When the gas-phase ion-pair formation e⁻ + As(iPr)Cl2 → AsCl2⁻ + iPr⁺ + e⁻ is calculated with B2GP-PLYP-D3(BJ)//ωB97X-D3(BJ) (remark: not checked against measurements; a ground state's spin is unsure), the 0 K thermochemical threshold energy is 8.13 eV.
When the gas-phase dissociative ionization e⁻ + AlMeBr → AlMe⁺ + Br + 2 e⁻ is calculated with r2SCAN-D4//ωB97X-D3(BJ) (remark: not checked against measurements), the 0 K thermochemical threshold energy is 10.85 eV.
We ran PBE0-D3(BJ)//ωB97X-D3(BJ) on the reaction SiH(NiPr2)(g) + e⁻ → Si(NiPr2)⁺(g) + H⁻(g) + e⁻ (remark: not checked against measurements) and found that its 0 K thermochemical threshold energy is 8.35 eV.
When the gas-phase ion-pair formation e⁻ + SH(NMe2) → S(NMe2)⁺ + H⁻ + e⁻ is calculated with B2GP-PLYP-D3(BJ)//ωB97X-D3(BJ) (remark: not checked against measurements), the 0 K thermochemical threshold energy is 9.99 eV.